formula	symmetry	case	functional	remark	E_f [eV per atom]	experiment
CuNiSn	P-62m	-	r2SCAN+rVV10	-	0.1	-
Ti3TaNb2GeSi2	Ima2	-	r2SCAN meta-GGA	-	-0.7	-
Ca2PtO4	Cmmm	-	WC	-	-2.3	-
Re7V	P4/mmm, No. 123	-	r2SCAN meta-GGA	-	0.1	-
Zn8SeTe7	R3m, No. 160	-	DFT (PBEsol)	-	-0.4	-
Ge2BiSc3Te8	Pm, No. 6	-	r2SCAN+rVV10	-	-0.8	-
Au2GeSe3	Cmc21, No. 36	-	r2SCAN meta-GGA	doubtful: it includes the strain energy of another functional's geometry	-0.1	-
Pt3SnS4Se4	P3m1, No. 156	-	SCAN+rVV10	-	-0.5	-
Zn3MgSe2Te2	Pmm2, No. 25	-	optB88-vdW	-	-0.7	-
Mg4RuZn3	P4/mmm	-	DFT (PBEsol)	-	0.0	-
orthorhombic Bi2S3	-	-	PET-OMat-S+D3(BJ) (machine-learned potential)	-	-0.5	formation enthalpy = -34.2 kcal/mol (bismuthinite)
AlNb2C MAX phase	-	-	DFT-LDA	doubtful: it includes the strain energy of another functional's geometry	-0.6	-
PbAg6Mg5	Immm, No. 71	-	MS0	doubtful: it includes the strain energy of another functional's geometry	-0.3	-
CuPt5P	P4/mmm, No. 123	-	DFT (PBEsol)	-	-0.3	-
WAu2	P6/mmm	-	OFR2	-	0.5	-
MnCu4Hg5	P4/mmm	-	DFT (PBEsol)	-	0.2	-
Ga4BaO7	Pmn21, No. 31	-	DFT (PBEsol)	-	-2.1	-
C3H5AuFAs	P21/m, No. 11	-	r2SCAN+D4+SOC	-	0.0	-
Mg2Cd5Te7	R3m, No. 160	-	DFT-LDA	doubtful: it includes the strain energy of another functional's geometry	-0.4	-
SbIn3S4Te2	Cm, No. 8	-	DFT (PBEsol)	-	-0.3	-
Cd2SnCaO4	P1, No. 1	-	HSE06 hybrid DFT	doubtful: it includes the strain energy of another functional's geometry	-1.5	-
AlGaCu2Te2Se2	C2, No. 5	-	mBEEF	doubtful: it includes the strain energy of another functional's geometry	-0.5	-
C6H6IN	P21/m, No. 11	-	r2SCAN+D3(BJ)	-	-0.1	-
PbZnO3	R32, No. 155	R32 atomic arrangement with 57% mixed pairs	MACE-MPA-0 (machine-learned potential)	-	-1.2	-